N_O defect near the interface between amorphous Al2O3 and the amorphous InGa3Zn2O8 beneath it (at a depth of 6.3 Å in amorphous InGa3Zn2O8 from interface 1) was studied in r2SCAN (remark: one site in one model; a metastable level in HSE06; the glass itself may hold the carrier; includes a wider rearrangement of the stack; its depth differs with its charge; the same calculation in HSE06 missed its lab check), where its (+2/+1) charge transition level above the VBM of amorphous InGa3Zn2O8 equals 1.21 eV.
Ga_Hf defect near the interface between amorphous HfO2 and the amorphous InGa3Zn2O8 beneath it (d = 5.8 Å from interface 2 into a-HfO2, local coordination 7 × O) was studied in HSE06 (remark: one site in one model; a metastable level; the glass itself may hold the carrier; includes a wider rearrangement of the stack; this method missed its lab check), where its (0/-1) charge transition level above the VBM of amorphous InGa3Zn2O8 equals 0.36 eV, its E_C − E_t (0/-1, a-InGa3Zn2O8) equals 2.50 eV, its (0/-1) charge transition level above the VBM of amorphous HfO2 equals 0.25 eV and its E_C − E_t (0/-1, a-HfO2) equals 5.30 eV.